Calculations on the (111) surface of cubic Ca2Sn (space group Fm-3m, no. 225) (8.6 Å thick) with PET-OMAD-S (machine-learned potential) yield a surface energy γ of 0.4 J m⁻². With PET-MAD-S 1.6 (machine-learned potential), we obtain for the (010) surface of V2CuGa (space group P21/m, no. 11) (4.7 Å thick) a surface energy γ of 2.1 J m⁻².